Calculated properties

formula; system; method; shortest Mn–Si interatomic distance involving the solute [Å]; shortest Mn–Ti interatomic distance involving the solute [Å]; Bader charge of the Mn solute [e]; Hirshfeld magnetic moment on the Mn solute atom [μB]; V_Vor(Mn solute) [Å³]
Si-site Mn at the (011) twin boundary in the C54 phase of TiSi2; most stable site, one solute atom per 1.13 nm², with a the shortest axis and c the longest; r2SCAN; 2.36; 2.55; 0.05; 2.96; 14.0